Calculated properties

crystal & symmetry & system & method & result \\
\hline
BaNiGa$_{6}$ & P4/mmm & - & r²SCAN & electric field gradient (EFG) V$_{zz}$ at barium nuclei 2.84 ×10²¹ V/m²; η$_{Q}$(Ba) 0.00; Ba NQCC (absolute value) 16.2 MHz; highest nuclear quadrupole resonance frequency of barium 8.10 MHz; electric field gradient (EFG) V$_{zz}$ at nickel nuclei -2.24 ×10²¹ V/m²; η$_{Q}$(Ni) 0.00 \\
RaYbF$_{5}$ & C2/c & - & r²SCAN & μ_Yb 0.97 Bohr magnetons \\
Sr2NiPd2 & Immm & - & r²SCAN & Sr 4d PDOS at E$_{F}$ (states/eV/Sr atom) 0.24; Ni 3d PDOS at E$_{F}$ (states/eV/Ni atom) 0.82; Pd 4d PDOS at E$_{F}$ (states/eV/Pd atom) 0.16 \\
HfRhLi4O6 & C2 & - & r²SCAN & average Bader charge of Li 0.90 e; average Bader charge of Rh 1.52 e; average Bader charge of Hf 2.63 e; average Bader charge of O -1.29 e \\
Ti$_{2}$PtCu$_{2}$AuZn$_{2}$ & P$\bar{4}$m2 & - & r²SCAN & average Bader charge of Ti 1.50 e; average Bader charge of Pt -1.57 e; average Bader charge of Cu -0.30 e; average Bader charge of Au -1.35 e; average Bader charge of Zn 0.26 e \\
SrCa$_{2}$SnBr$_{8}$ & P2/m & 119Sn Mössbauer resonance & r²SCAN+rVV10 & isomer shift (IS) at the Sn site relative to CaSnO$_{3}$ or SnO$_{2}$ 4.26 mm/s; quadrupole splitting (QS) at the Sn site -0.17 mm/s; electric field gradient (EFG) V$_{zz}$ at tin nuclei 1.96 ×10²¹ V/m²; η$_{Q}$(Sn) 0.34 \\
La$_{4}$PtAsS$_{2}$ & P2/m & - & r²SCAN+rVV10 & d$_{NN}$(La–Pt) 2.98 angstrom; d$_{NN}$(La–S) 2.98 angstrom; d$_{NN}$(La–As) 3.01 angstrom \\
Hf2ON2 & P2/c & - & r²SCAN & non-SOC r2SCAN band gap 2.47 eV \\